c-BBB/Rh(211) by rev-vdW-DF2 => minimum adsorbate–surface B–Rh distance 2.01 angstrom, longest boron-boron bond length in the adsorbate 1.89 angstrom